Simulation summary

Task: estimate the r²SCAN result for Cu2BeSiTe4 (I-42m).
Answer: calculated band gap 0.3 eV

Q: What does r²SCAN give for Ti4Re2O (Fd-3m)?
A: The calculated band gap is 0.0 eV.

Q: What does HSEsol give for Al7Ga8ZnPbAg15Se32 (P-4, #81)?
A: The calculated band gap is 0.8 eV.

Q: What does HSE06 give for InBi2Y5S12 (C2/c, #15)?
A: The calculated band gap is 2.2 eV.

Q: What does HSE06 give for V15Mg7LiAsO32 (Cm, #8)?
A: The calculated band gap is 1.8 eV.

Task: estimate the PBE0 result for CuSr6Ba23O30 (P1, #1).
Answer: calculated band gap 3.3 eV

Q: What does HSE06 give for orthorhombic SrSnO3 (Pnma)?
A: The calculated band gap is 3.6 eV.
In experiments on it, the band gap is 4.27 eV (orthorhombic perovskite, indirect).

Task: estimate the r²SCAN result for calcium tetraborate (Pnma, #62).
Answer: calculated band gap 6.9 eV